Simulation summary

1. reaction of HF with Si(OH)3–OSiH3 (model compound for SiO2) that cleaves the Si–O linkage in aqueous solution, 1 further explicit water, etchant at 1 mol/L, associative path: ωB97M-V/SMD//B3LYP-D4 (remark: this method missed its lab check) relative Gibbs energy of the pre-reactive complex (25 °C, separated reactants as zero) 20.1 kJ/mol, free energy of TS1 with respect to the isolated reactants at 25 °C (Si–F formation with 2 H transfers) 73.0 kJ/mol, relative free energy ΔG of the adduct IM1 at 25 °C (separated reactants taken as zero) 21.5 kJ/mol, Gibbs free energy of TS2 (2 H transfers) relative to the separated reactants at 25 °C 65.5 kJ/mol, ΔG of the second intermediate vs. separated reactants (adduct, 25 °C) 37.4 kJ/mol, ΔG of the product complex vs. separated reactants (25 °C) 8.5 kJ/mol
2. HF2⁻-induced Si–C bond scission in SiF3–CH3 (low-k OSG cluster model) in aqueous solution, 1 further explicit water, etchant at 1 mol/L, associative path: DLPNO-CCSD(T)/CBS//B3LYP-D4 plus ωB97M-V/SMD solvation (remark: this method missed its lab check; with so few waters the separated reactants lie too high, so the etchant seems too reactive) relative Gibbs energy of the pre-reactive complex (25 °C, separated reactants as zero) 30.3 kJ/mol, first transition-state free energy with respect to infinitely separated reactants (silicon–fluorine bond formation and hydrogen transfer, 25 °C) 34.4 kJ/mol, ΔG(separated reactants → intermediate adduct) at 25 °C 3.8 kJ/mol, Gibbs energy of the second transition state relative to the separated reactants (Si-F forms, Si-C breaks and 2 H transfers, 25 °C) 133.3 kJ/mol, ΔG of the product complex vs. separated reactants (25 °C) -125.5 kJ/mol
3. Si-Si oxidation step for Si in HCl/H2O2/H2O solution (cluster model: Si(SiH3)(OH)2-SiH3), 3 additional explicit water molecules, 1 M preassociated etchant, stepwise oxidation: ωB97M-V/C-PCM//B3LYP-D4 (remark: this method missed its lab check) relative Gibbs energy of the pre-reactive complex (25 °C, separated reactants as zero) 10.9 kJ/mol, ΔG(separated reactants → intermediate adduct) at 25 °C 55.7 kJ/mol, ΔG‡ of TS2 for Si–O formation with Si–Si cleavage, O–O cleavage and H transfer at 25 °C, measured from the separated reactants 84.7 kJ/mol, ΔG of the product complex vs. separated reactants (25 °C) -544.5 kJ/mol
4. wet-chemical Si-H bond oxidation by aqueous H2O2 in a Si(GeH3)2(SiH3)-H cluster representing SiGe, extra explicit H2O: 3, etchant: 1 mol/L, reaction type: multistep oxidation: ωB97M-V/C-PCM//B3LYP-D4 (remark: this method missed its lab check) relative Gibbs energy of the pre-reactive complex (25 °C, separated reactants as zero) 46.4 kJ/mol, ΔG(separated reactants → intermediate adduct) at 25 °C 110.6 kJ/mol, ΔG‡ of TS2 measured from the separated reactants at 25 °C (H–O formation with Si–H and O–O scission) 145.9 kJ/mol, ΔG of the product complex vs. separated reactants (25 °C) -377.2 kJ/mol
5. Si-Si oxidation step for Si in NH3/H2O2/H2O solution (cluster model: SiH2(SiH3)-SiH3), 3 additional explicit water molecules, 1 M preassociated etchant, stepwise oxidation: ωB97M-V/SMD//B3LYP-D4 (remark: this method missed its lab check) relative Gibbs energy of the pre-reactive complex (25 °C, separated reactants as zero) 28.0 kJ/mol, first transition-state free energy with respect to infinitely separated reactants (silicon–oxygen bond formation and hydrogen transfer, 25 °C) 63.2 kJ/mol, ΔG(separated reactants → intermediate adduct) at 25 °C 56.9 kJ/mol, Gibbs energy at 25 °C of the 2nd TS (forming bond Si–O, breaking bonds Si–Si and O–O) minus that of the separated reactants 86.0 kJ/mol, ΔG of the product complex vs. separated reactants (25 °C) -461.4 kJ/mol
6. aqueous cleavage of the Si-O bond of Si(OH)3-OH by OH⁻, 3 added explicit waters, c(etchant) = 1 mol/L, along the associative path: ωB97M-V/C-PCM//B3LYP-D4 (remark: this method missed its lab check) relative Gibbs energy of the pre-reactive complex (25 °C, separated reactants as zero) -12.2 kJ/mol, ΔG‡(TS1) vs. separated reactants (Si–O formation, 25 °C) 36.1 kJ/mol, ΔG(separated reactants → intermediate adduct) at 25 °C 10.8 kJ/mol, ΔG_TS2 relative to the free reactants (Si-O breaking, T = 25 °C) 33.7 kJ/mol, ΔG of the product complex vs. separated reactants (25 °C) -15.5 kJ/mol
7. the aqueous cleavage of the Ge-Ge bond of GeH(GeH3)(OH)-GeH3 (a cluster model of germanium) by water, 3 further explicit waters, in pure water, direct path with no adduct: ωB97M-V/SMD//B3LYP-D4 (remark: this method missed its lab check) relative Gibbs energy of the pre-reactive complex (25 °C, separated reactants as zero) 12.9 kJ/mol, Gibbs free energy of the first transition state (Ge-O bond formation and Ge-Ge bond cleavage) relative to the separated reactants at 25 °C 141.8 kJ/mol, relative free energy of the post-cleavage intermediate carrying a new group on its center (25 °C, sum of isolated reactants set to zero) 128.4 kJ/mol, ΔG of the product complex vs. separated reactants (25 °C) 10.6 kJ/mol
8. breaking of the Si–O bond by aqueous H3PO4 in a Si(NHSiH3)(OSiH3)(OH)-OSiH3 cluster representing silicon oxynitride, 3 added explicit waters, c(etchant) = 1 mol/L, along the associative path: r2SCAN-D4/SMD//B3LYP-D4 (remark: this method missed its lab check) relative Gibbs energy of the pre-reactive complex (25 °C, separated reactants as zero) 26.1 kJ/mol, relative free energy ΔG of the adduct IM1 at 25 °C (separated reactants taken as zero) -0.4 kJ/mol, ΔG of the second intermediate vs. separated reactants (adduct, 25 °C) 52.6 kJ/mol, relative Gibbs energy of TS3 (Si-O scission, 25 °C, separated reactants = 0) 61.9 kJ/mol, ΔG of the product complex vs. separated reactants (25 °C) 20.2 kJ/mol
9. the aqueous oxidation of the Si-H bond of Si(OSiH3)(SiH3)2-H (a cluster model of silicon's native oxide) by peracetic acid, 3 further explicit waters, etchant at 1 mol/L, multistep oxidation: r2SCAN-D4/SMD//B3LYP-D4 (remark: this method missed its lab check) relative Gibbs energy of the pre-reactive complex (25 °C, separated reactants as zero) 26.4 kJ/mol, free energy of TS1 with respect to the isolated reactants at 25 °C (Si–O formation with 2 H transfers) 54.7 kJ/mol, ΔG(separated reactants → intermediate adduct) at 25 °C 48.4 kJ/mol, ΔG(TS2) vs. separated reactants (O–H formation, Si–H and O–O scission, H transfer, 25 °C) 66.6 kJ/mol, ΔG of the product complex vs. separated reactants (25 °C) -409.9 kJ/mol
10. the aqueous cleavage of the Si-N bond of Si(NH2)2(OH)-NHSiH3 (a cluster model of silicon nitride) by OH⁻, 1 further explicit water, etchant at 1 mol/L, associative path: ωB97M-V/SMD//B3LYP-D4 (remark: this method missed its lab check; with so few waters the separated reactants lie too high, so the etchant seems too reactive) relative Gibbs energy of the pre-reactive complex (25 °C, separated reactants as zero) -7.0 kJ/mol, ΔG‡(TS1) vs. separated reactants (Si–O formation, 25 °C) 41.9 kJ/mol, ΔG(separated reactants → intermediate adduct) at 25 °C 12.3 kJ/mol, G(TS2) − ΣG(isolated reactants) for Si–N bond breaking with 2 H transfers at 25 °C 42.5 kJ/mol, ΔG of the product complex vs. separated reactants (25 °C) -31.0 kJ/mol
11. the aqueous cleavage of the Ge-O bond of GeH2(SiH3)-OH (a cluster model of SiGe) by HF, 3 further explicit waters, etchant at 1 mol/L, associative path: ωB97M-V/C-PCM//B3LYP-D4 (remark: this method missed its lab check) relative Gibbs energy of the pre-reactive complex (25 °C, separated reactants as zero) 18.5 kJ/mol, free energy of TS1 with respect to the isolated reactants at 25 °C (Ge–F formation with 4 H transfers) 70.0 kJ/mol, ΔG(separated reactants → intermediate adduct) at 25 °C 4.6 kJ/mol, ΔG of the product complex vs. separated reactants (25 °C) 4.4 kJ/mol
12. aqueous-phase Ge–H bond breaking by F⁻ attack on a GeH(GeH3)2–H cluster representing germanium, no further explicit waters, etchant at 1 mol/L, direct path with no adduct: DLPNO-CCSD(T)/CBS//B3LYP-D4 plus ωB97M-V/SMD solvation (remark: this method missed its lab check; with so few waters the separated reactants lie too high, so the etchant seems too reactive) relative Gibbs energy of the pre-reactive complex (25 °C, separated reactants as zero) 16.7 kJ/mol, ΔG of the product complex vs. separated reactants (25 °C) 122.2 kJ/mol
13. wet-etch step in which aqueous NH2O⁻ breaks the Si-O bond of the SiO2 cluster model SiF3-OSi(OH)3, 3 added explicit waters, c(etchant) = 1 mol/L, along the associative path: LC-ωPBE-D3(BJ)/SMD//B3LYP-D4 (remark: this method missed its lab check) relative Gibbs energy of the pre-reactive complex (25 °C, separated reactants as zero) -37.3 kJ/mol, first transition-state free energy with respect to infinitely separated reactants (silicon–oxygen bond formation and hydrogen transfer, 25 °C) -25.8 kJ/mol, relative free energy ΔG of the adduct IM1 at 25 °C (separated reactants taken as zero) -79.2 kJ/mol, ΔG of the second intermediate vs. separated reactants (adduct, 25 °C) -64.0 kJ/mol, ΔG(INT3, adduct) vs. separated reactants at 25 °C -96.2 kJ/mol, free energy of the fourth transition state (Si–O bond breaking with hydrogen transfer) with respect to the isolated reactants at 25 °C -40.8 kJ/mol
14. aqueous reaction of the OH⁻ ion with TaO(OH)2-NHTaO(OH)2 (a model cluster for the oxidised surface of tantalum nitride) that breaks the Ta–N bond, hydrolytic pathway, 1 M etchant, 3 added explicit waters: LC-ωPBE-D3(BJ)/SMD//B3LYP-D4 (remark: this method missed its lab check; includes the metal's uptake of water; the metal may hold too few waters; forms with a further bridge, which can be much lower, were left out) relative Gibbs energy of the pre-reactive complex (25 °C, separated reactants as zero) -155.8 kJ/mol, free energy change from the separate reactants to the Ta-N bond-breaking transition state at 25 °C -120.1 kJ/mol, ΔG of the product complex vs. separated reactants (25 °C) -151.6 kJ/mol
15. reaction of HCl with Si(GeH3)(OH)2–GeH3 (model compound for SiGe) that cleaves the Si–Ge linkage in aqueous solution, 3 additional explicit water molecules, 1 M preassociated etchant, direct pathway without adduct formation: PBE0-D3(BJ)/SMD//B3LYP-D4 (remark: this method missed its lab check) relative Gibbs energy of the pre-reactive complex (25 °C, separated reactants as zero) 8.1 kJ/mol, free energy ΔG at 25 °C of the first activated complex, in which Si-Cl forms as Si-Ge breaks, taking the separated reactants as zero 95.3 kJ/mol, relative free energy of the post-cleavage intermediate carrying a new group on its center (25 °C, sum of isolated reactants set to zero) 77.4 kJ/mol, Gibbs free energy of TS2 (2 H transfers) relative to the separated reactants at 25 °C 75.0 kJ/mol, ΔG of the product complex vs. separated reactants (25 °C) -42.7 kJ/mol
16. Ge–H bond-breaking reaction between the OH⁻ anion and the Ge model cluster GeH(GeH3)F-H with water as solvent, 3 added explicit waters, c(etchant) = 1 mol/L, along the associative path: ωB97M-V/C-PCM//B3LYP-D4 (remark: this method missed its lab check) relative Gibbs energy of the pre-reactive complex (25 °C, separated reactants as zero) 42.4 kJ/mol, relative free energy ΔG of the adduct IM1 at 25 °C (separated reactants taken as zero) -12.2 kJ/mol, Gibbs free energy change at 25 °C from the separated reactants to the second intermediate, with the bond broken and a new group bonded to the central atom 86.6 kJ/mol, ΔG of the product complex vs. separated reactants (25 °C) -38.5 kJ/mol
17. breaking of the silicon-silicon bond in Si(SiH3)2(OH)-SiH3 (a molecular model of silicon) by liquid water, no further explicit waters, etchant at 1 mol/L, direct path with no adduct: LC-ωPBE-D3(BJ)/SMD//B3LYP-D4 (remark: this method missed its lab check; a structure keeps a stray imaginary mode) relative Gibbs energy of the pre-reactive complex (25 °C, separated reactants as zero) 8.6 kJ/mol
18. the aqueous cleavage of the Sc-N bond of Sc(OH)2(H2O)-NHSc(OH)2(H2O) (a cluster model of ScN) by HCl, 3 further explicit waters, etchant at 1 mol/L, its parts already together, a path on which the metal first binds the new group: ωB97M-V/C-PCM//B3LYP-D4 (remark: this method missed its lab check; includes the metal's uptake of water; the metal may hold too few waters; forms with a further bridge, which can be much lower, were left out) relative Gibbs energy of the pre-reactive complex (25 °C, separated reactants as zero) -151.1 kJ/mol, ΔG‡(TS1) vs. separated reactants (Sc–Cl formation, 25 °C) -103.3 kJ/mol, relative Gibbs energy ΔG of the intermediate (bond uncleaved, incoming non-water group bound to the metal, 25 °C, separated reactants as zero) -153.0 kJ/mol, ΔG‡ of the second TS (Sc–N scission with H transfer, 25 °C) measured from the separated reactants -82.2 kJ/mol, ΔG of the product complex vs. separated reactants (25 °C) -172.8 kJ/mol
19. aqueous-phase attack of the HF2⁻ ion that cleaves the Si–N bond of Si(NH2)F2-NHSiH3 (a cluster representing silicon nitride), 3 added explicit waters, c(etchant) = 1 mol/L, along the associative path: PBE0-D3(BJ)/SMD//B3LYP-D4 (remark: this method missed its lab check) relative Gibbs energy of the pre-reactive complex (25 °C, separated reactants as zero) 25.0 kJ/mol, first transition-state free energy with respect to infinitely separated reactants (silicon–fluorine bond formation and hydrogen transfer, 25 °C) 37.2 kJ/mol, relative free energy ΔG of the adduct IM1 at 25 °C (separated reactants taken as zero) -2.7 kJ/mol, Gibbs free energy of TS2 (2 H transfers) relative to the separated reactants at 25 °C 22.8 kJ/mol, ΔG of the second intermediate vs. separated reactants (adduct, 25 °C) -1.3 kJ/mol, ΔG of the product complex vs. separated reactants (25 °C) -79.8 kJ/mol
20. combined attack of HF and H3O⁺ on an Y(OH)F(H2O)-OY(OH)2(H2O) cluster representing Y2O3 with Y–O bond rupture in aqueous medium, 3 extra explicit H2O, [preassociated etchant] = 1 M, via initial coordination of the entering group to the metal: ωB97M-V/SMD//B3LYP-D4 (remark: this method missed its lab check; includes the metal's uptake of water; the metal may hold too few waters; forms with a further bridge, which can be much lower, were left out) relative Gibbs energy of the pre-reactive complex (25 °C, separated reactants as zero) -181.3 kJ/mol, ΔG‡(TS1) vs. separated reactants (Y–F formation, 25 °C) -176.8 kJ/mol, relative Gibbs energy ΔG of the intermediate (bond uncleaved, incoming non-water group bound to the metal, 25 °C, separated reactants as zero) -234.2 kJ/mol, ΔG of the product complex vs. separated reactants (25 °C) -181.1 kJ/mol
21. Ge–Ge bond-breaking reaction between HF2⁻ and GeH(GeH3)(SiH3)-GeH3, a cluster model for SiGe, in water, direct mechanism with no adduct intermediate, 3 additional explicit waters, etchant concentration 1 mol/L: ωB97M-V/C-PCM//B3LYP-D4 (remark: this method missed its lab check) relative Gibbs energy of the pre-reactive complex (25 °C, separated reactants as zero) 42.2 kJ/mol, Gibbs energy of the transition state relative to the separated reactants (Ge-F forms, Ge-Ge breaks and H transfer, 25 °C) 158.4 kJ/mol, ΔG of the product complex vs. separated reactants (25 °C) 51.0 kJ/mol
22. aqueous cleavage of the Si-Si bond of SiH2(OH)-SiH2PH2 (a cluster model of phosphorus-doped silicon) by water, direct reaction in pure water with 3 more waters included explicitly, no intermediate adduct: r2SCAN-D4/SMD//B3LYP-D4 (remark: this method missed its lab check) relative Gibbs energy of the pre-reactive complex (25 °C, separated reactants as zero) 13.4 kJ/mol, G_rel of TS1 (Si-O formation, Si-Si scission, H transfer, T = 25 °C, isolated reactants as zero) 100.3 kJ/mol, relative free energy of the post-cleavage intermediate carrying a new group on its center (25 °C, sum of isolated reactants set to zero) 69.0 kJ/mol, ΔG of TS2 vs. separated reactants (H transfer, 25 °C) 63.0 kJ/mol, ΔG of the product complex vs. separated reactants (25 °C) -82.7 kJ/mol
23. Si–Si bond scission in Si(SiH3)(OH)2-SiH3 (Si cluster model) by aqueous HF in the presence of HCl, extra explicit H2O: 3, etchant: 1 mol/L, preassociated, mechanism: associative: ωB97M-V/C-PCM//B3LYP-D4 (remark: this method missed its lab check) relative Gibbs energy of the pre-reactive complex (25 °C, separated reactants as zero) 18.6 kJ/mol, first transition-state free energy with respect to infinitely separated reactants (silicon–fluorine bond formation and hydrogen transfer, 25 °C) 72.1 kJ/mol, ΔG(separated reactants → intermediate adduct) at 25 °C 71.0 kJ/mol, Gibbs free energy of TS2 (Si–Si cleavage with 2 H transfers) relative to the separated reactants at 25 °C 102.1 kJ/mol, ΔG of the product complex vs. separated reactants (25 °C) -116.7 kJ/mol
24. the aqueous cleavage of the Si-O bond of Si(OSiH3)F2-OSiH3 (a cluster model of SiO2) by HF, 2 further explicit waters, etchant at 1 mol/L, associative path: DLPNO-CCSD(T)/CBS//B3LYP-D4 plus ωB97M-V/SMD solvation (remark: this method missed its lab check) relative Gibbs energy of the pre-reactive complex (25 °C, separated reactants as zero) 30.4 kJ/mol, first transition-state free energy with respect to infinitely separated reactants (silicon–fluorine bond formation and hydrogen transfer, 25 °C) 54.8 kJ/mol, relative free energy ΔG of the adduct IM1 at 25 °C (separated reactants taken as zero) 48.6 kJ/mol, ΔG of the second intermediate vs. separated reactants (adduct, 25 °C) 41.4 kJ/mol, ΔG of the product complex vs. separated reactants (25 °C) 54.9 kJ/mol
25. aqueous Si(OH)3-CH2SiH3 + H3O⁺ acid hydrolysis reaction (Si–C cleavage, cluster model of SiC or SiCO), direct mechanism with no adduct intermediate, 4 additional explicit waters, etchant concentration 1 mol/L: ωB97M-V/SMD//B3LYP-D4 (remark: this method missed its lab check; probably too high, as the hydronium must stay beside the bond) relative Gibbs energy of the pre-reactive complex (25 °C, separated reactants as zero) 24.4 kJ/mol, ΔG‡ of the first step (H transfer) measured from the separated reactants at 25 °C 160.7 kJ/mol, ΔG (separated reactants → intermediate, bond uncleaved, T = 25 °C) 130.3 kJ/mol, Gibbs energy of the second transition state relative to the separated reactants (Si-O forms, Si-C breaks and H transfer, 25 °C) 145.9 kJ/mol, ΔG of the product complex vs. separated reactants (25 °C) -50.8 kJ/mol
26. the aqueous cleavage of the Si-Si bond of Si(OSiH3)(SiH3)2-SiH3 (a cluster model of silicon under its native oxide) by HF2⁻, 3 further explicit waters, etchant at 1 mol/L, direct path with no adduct: ωB97M-V/SMD//B3LYP-D4 (remark: this method missed its lab check) relative Gibbs energy of the pre-reactive complex (25 °C, separated reactants as zero) 32.8 kJ/mol, G_rel of TS1 (Si-F formation, Si-Si scission, H transfer, T = 25 °C, isolated reactants as zero) 95.3 kJ/mol, relative free energy of the post-cleavage intermediate carrying a new group on its center (25 °C, sum of isolated reactants set to zero) 74.3 kJ/mol, ΔG of the product complex vs. separated reactants (25 °C) -92.7 kJ/mol
27. the aqueous cleavage of the Si-Si bond of SiF3-SiH3 (a cluster model of silicon) by OH⁻, 3 further explicit waters, etchant at 1 mol/L, associative path: LC-ωPBE-D3(BJ)/SMD//B3LYP-D4 (remark: this method missed its lab check) relative Gibbs energy of the pre-reactive complex (25 °C, separated reactants as zero) 44.6 kJ/mol, relative free energy ΔG of the adduct IM1 at 25 °C (separated reactants taken as zero) 16.5 kJ/mol, ΔG of the second intermediate vs. separated reactants (adduct, 25 °C) -69.8 kJ/mol, Gibbs energy of the third transition state relative to the separated reactants (Si-Si breaks, 25 °C) 21.8 kJ/mol, G(Int3) − G(separated reactants) at 25 °C (Int3: bond cleaved, new group on the centre) 3.2 kJ/mol, Gibbs free energy of the fourth transition state (2 H transfers) relative to the separated reactants at 25 °C 7.6 kJ/mol
28. Ge-H cleavage reaction between the OH⁻ anion and SiGe in aqueous media (cluster model: GeH2(SiH3)-H), direct mechanism with no adduct intermediate, 3 additional explicit waters, etchant concentration 1 mol/L: PBE0-D3(BJ)/SMD//B3LYP-D4 (remark: this method missed its lab check) relative Gibbs energy of the pre-reactive complex (25 °C, separated reactants as zero) 28.6 kJ/mol, relative free energy of the post-cleavage intermediate carrying a new group on its center (25 °C, sum of isolated reactants set to zero) 112.5 kJ/mol, ΔG of TS2 vs. separated reactants (H transfer, 25 °C) 114.2 kJ/mol, ΔG of the product complex vs. separated reactants (25 °C) 26.6 kJ/mol
29. Si-C cleavage by HF(aq) in SiF3-CH(SiH3)2 (cluster model for SiC or SiCO), 3 added explicit waters, c(etchant) = 1 mol/L, along the associative path: PBE0-D3(BJ)/SMD//B3LYP-D4 (remark: this method missed its lab check) relative Gibbs energy of the pre-reactive complex (25 °C, separated reactants as zero) 30.3 kJ/mol, first transition-state free energy with respect to infinitely separated reactants (silicon–fluorine bond formation and hydrogen transfer, 25 °C) 34.8 kJ/mol, ΔG(separated reactants → intermediate adduct) at 25 °C 11.2 kJ/mol, Gibbs energy of the second transition state relative to the separated reactants (Si-O forms, Si-C breaks and 2 H transfers, 25 °C) 148.3 kJ/mol, ΔG of the product complex vs. separated reactants (25 °C) -55.7 kJ/mol
30. HF-assisted reaction of H2O with Si(OSiH3)(OH)2-F (a fluorinated SiO2 model cluster) that breaks the Si-F bond in aqueous solution, 3 added explicit waters, c(etchant) = 1 mol/L, along the associative path: ωB97M-V/SMD//B3LYP-D4 (remark: this method missed its lab check) relative Gibbs energy of the pre-reactive complex (25 °C, separated reactants as zero) 17.6 kJ/mol, first transition-state free energy with respect to infinitely separated reactants (silicon–oxygen bond formation and hydrogen transfer, 25 °C) 63.8 kJ/mol, ΔG(separated reactants → intermediate adduct) at 25 °C 54.1 kJ/mol, ΔG‡ of the second TS (Si–F scission with H transfer, 25 °C) measured from the separated reactants 75.3 kJ/mol, ΔG of the product complex vs. separated reactants (25 °C) 42.7 kJ/mol
31. the aqueous cleavage of the P-O bond of PO(OH)2-OSi(OH)3 (a cluster model of phosphosilicate glass) by acid hydrolysis with H3O⁺, 3 further explicit waters, etchant at 1 mol/L, associative path: r2SCAN-D4/SMD//B3LYP-D4 (remark: this method missed its lab check; probably too high, as the hydronium must stay beside the bond) relative Gibbs energy of the pre-reactive complex (25 °C, separated reactants as zero) 3.8 kJ/mol, ΔG(separated reactants → intermediate adduct) at 25 °C 104.1 kJ/mol, G(TS2) − ΣG(isolated reactants) for P–O bond breaking with 2 H transfers at 25 °C 111.5 kJ/mol, ΔG of the product complex vs. separated reactants (25 °C) 8.0 kJ/mol
32. aqueous cleavage of the Si-C bond of Si(OH)3-CH=CH2 (a cluster model of a low-k film, as made or after a plasma) by HF2⁻, 3 added explicit waters, c(etchant) = 1 mol/L, along the associative path: PBE0-D3(BJ)/SMD//B3LYP-D4 (remark: this method missed its lab check) relative Gibbs energy of the pre-reactive complex (25 °C, separated reactants as zero) 6.7 kJ/mol, ΔG‡(TS1) vs. separated reactants (Si–F formation, 25 °C) 60.5 kJ/mol, ΔG(separated reactants → intermediate adduct) at 25 °C 37.3 kJ/mol, ΔG(isolated reactants → transition state 2) for Si–C cleavage accompanied by H transfer at 25 °C 119.7 kJ/mol, ΔG of the product complex vs. separated reactants (25 °C) -88.7 kJ/mol